First-principles data

Task: estimate the transition-state theory on r2SCAN+rVV10 result for the reaction O-SiH3* + MeOH → O-SiH2(OMe)* + H2 (co-reactant's ligand exchange; following O-H* + SiH3(NiPr2) → O-SiH3* + HNiPr2; the grafted Si is bonded to one O of the surface) on SiO₂(101) (α-cristobalite, 4.9 single silanols/nm²) (1.63 nm² cell) (remark: this method missed its lab check on barriers; a higher saddle may lie on the way).
Answer: log10 of the rate constant (s⁻¹) for reaction from the adsorbed state at 300 °C -0.4 and log10 of the rate constant (s⁻¹) for reaction from the adsorbed state at 400 °C 1.2

Q: What does transition-state theory on HSE06-D3(BJ)//r2SCAN+rVV10 give for the reaction N-Ta(NMe2)4* + NH3 + NH3 → N-Ta(NH2)(NMe2)3* + HNMe2 + NH3 (co-reactant's ligand exchange; following N-H* + Ta(NMe2)5 → N-Ta(NMe2)4* + HNMe2; the grafted Ta is bonded to one NH of the surface) on β-Si₃N₄(0001) surface with 6.0 NH₂/nm² and 6.0 NH/nm² (1.50 nm² cell) (remark: r2SCAN+rVV10 missed its lab check on barriers)?
A: The log10 of the rate constant (s⁻¹) for reaction from the adsorbed state at 100 °C is -2.4, the log10 of the rate constant (s⁻¹) for reaction from the adsorbed state at 200 °C is 0.1, the log10 of the rate constant (s⁻¹) for reaction from the adsorbed state at 300 °C is 1.8 and the log10 of the rate constant (s⁻¹) for reaction from the adsorbed state at 400 °C is 2.9.

Q: What does transition-state theory on rev-vdW-DF2//r2SCAN+rVV10 give for the reaction N-AlH2(NMe3)* + NH3 → N-AlH(NH2)(NMe3)* + H2 (co-reactant's ligand exchange; following N-H* + AlH3(NMe3) → N-AlH2(NMe3)* + H2; the grafted Al is bonded to one N and two NH2 of the surface) on (NH₂ + H)/AlN(10-10) at a coverage of one NH₂ on each surface Al and one H on each surface N (0.93 nm² cell) (remark: r2SCAN+rVV10 missed its lab check on barriers)?
A: The log10 of the rate constant (s⁻¹) for reaction from the adsorbed state at 300 °C is 6.6 and the log10 of the rate constant (s⁻¹) for reaction from the adsorbed state at 400 °C is 7.4.

Task: estimate the transition-state theory on HSE06-D3(BJ)//r2SCAN+rVV10 result for the reaction Ge-H* + ZnEt2 → Ge-ZnEt* + C2H6 (ligand exchange on a hydrogen-ended surface) on Ge(111) with each top-layer Ge atom bearing one H (1.25 nm² cell) (remark: not checked against measurements).
Answer: log10 of the rate constant in s⁻¹ from the adsorbed state at 300 °C 3.1 and log10 of the rate constant in s⁻¹ from the adsorbed state at 400 °C 4.6

Q: What does transition-state theory on HSE06-D3(BJ)//r2SCAN+rVV10 give for the etch step PF3(g) → F (on 2 Hf) + PF2 (on 1 Hf and 1 O), with the surface's Hf-O parted (PF3 breaking its P-F bond) on uncovered monoclinic HfO₂ (001) (1.06 nm² cell) (remark: not checked against measurements; the surface is metastable, as it has a lower form)?
A: The log10 of the rate constant (s⁻¹) from the adsorbed state at 25 °C is 11.4, the log10 of the rate constant (s⁻¹) from the adsorbed state at 250 °C is 11.7 and the log10 of the rate constant (s⁻¹) from the adsorbed state at 600 °C is 11.9.

Task: estimate the transition-state theory on r2SCAN+rVV10 result for the reaction O-H* + AlMe2(OiPr) → O-AlMe(OiPr)* + CH4 (first ligand exchange) on hydroxylated monoclinic ZrO₂(-111), with 4.5 bridging OH per nm² (1.33 nm² cell) (remark: this method missed its lab check on barriers).
Answer: log10 of the rate constant (s⁻¹) for reaction from the adsorbed state at 100 °C 5.7, log10 of the rate constant (s⁻¹) for reaction from the adsorbed state at 200 °C 7.3, log10 of the rate constant (s⁻¹) for reaction from the adsorbed state at 300 °C 8.3 and log10 of the rate constant (s⁻¹) for reaction from the adsorbed state at 400 °C 9.1

Task: estimate the transition-state theory on rev-vdW-DF2//r2SCAN+rVV10 result for the reaction NH3 → NH2* + H* (dissociative adsorption) on pristine Au(111) surface (1.16 nm² cell) (remark: r2SCAN+rVV10 missed its lab check on barriers).
Answer: log10 of the rate constant in s⁻¹ from the adsorbed state at 300 °C -4.7 and log10 of the rate constant in s⁻¹ from the adsorbed state at 400 °C -2.2

Task: estimate the transition-state theory on r2SCAN+rVV10 result for the reaction Me* + H* → CH4 (ligand's removal by adsorbed hydrogen; following CH4 → Me* + H*) on bare Cu(111) (0.88 nm² cell) (remark: not checked against measurements).
Answer: log10 k (k in s⁻¹) at 100 °C 0.3, log10 k (k in s⁻¹) at 200 °C 3.2, log10 k (k in s⁻¹) at 300 °C 5.0 and log10 k (k in s⁻¹) at 400 °C 6.3

Q: What does transition-state theory on rev-vdW-DF2//r2SCAN+rVV10 give for the reaction NH3(g) → NH2* + H* (dissociative adsorption; NH2 goes to the In atom and H to the N atom) at two bonded surface atoms (bare In and bare N) on unpassivated clean GaN(10-10) surface (1.32 nm² cell) (remark: r2SCAN+rVV10 missed its lab check on barriers)?
A: The log10 of the rate constant in s⁻¹ from the adsorbed state at 700 °C is 9.4, the log10 of the rate constant in s⁻¹ from the adsorbed state at 900 °C is 10.1 and the log10 of the rate constant in s⁻¹ from the adsorbed state at 1100 °C is 10.6.

Task: estimate the transition-state theory on HSE06-D3(BJ)//r2SCAN+rVV10 result for the reaction SiH3(NiPr2) → SiH3* + NiPr2* (dissociative adsorption) on bare Si(100), with buckled dimers (p(2×2)) (1.18 nm² cell) (remark: r2SCAN+rVV10 missed its lab check on barriers; the path was followed in a higher electronic state).
Answer: log10 of the rate constant (s⁻¹) for reaction from the adsorbed state at 100 °C 7.5, log10 of the rate constant (s⁻¹) for reaction from the adsorbed state at 200 °C 8.5, log10 of the rate constant (s⁻¹) for reaction from the adsorbed state at 300 °C 9.2 and log10 of the rate constant (s⁻¹) for reaction from the adsorbed state at 400 °C 9.7

Task: estimate the transition-state theory on r2SCAN+rVV10 result for the reaction W(CO)6 → W(CO)5* + CO* (dissociative adsorption) on pristine Pt(111) surface (1.07 nm² cell) (remark: this method missed its lab check on barriers; its electronic state is in doubt).
Answer: log10 of the rate constant in s⁻¹ from the adsorbed state at 100 °C 11.8, log10 of the rate constant in s⁻¹ from the adsorbed state at 200 °C 12.0, log10 of the rate constant in s⁻¹ from the adsorbed state at 300 °C 12.1 and log10 of the rate constant in s⁻¹ from the adsorbed state at 400 °C 12.2

Task: estimate the transition-state theory on RPBE//r2SCAN+rVV10 result for the etch step *AlF + *O + HF(g) + HF(g) → *AlF-F + *O-H + HF(g) (HF splitting its H-F bond over AlF and O, with a second HF as the proton's relay) on amorphous Al₂O₃ with an areal fluorine density of 7.2 atoms/nm² (at a site with one Al that starts bonded to F at 1.78, O at 1.80, O at 1.88, O at 1.88 and O at 1.88 Å, 1.11 nm² cell) (remark: not checked against measurements; a higher saddle may lie on the way; a lower path may exist; one patch of a glass that a learned potential made; one site of one small amorphous model; the surface is metastable, as it has a lower form).
Answer: log10 of the rate constant in s⁻¹ for reaction from the adsorbed state at 25 °C 2.1, log10 of the rate constant in s⁻¹ for reaction from the adsorbed state at 250 °C 6.6 and log10 of the rate constant in s⁻¹ for reaction from the adsorbed state at 600 °C 9.0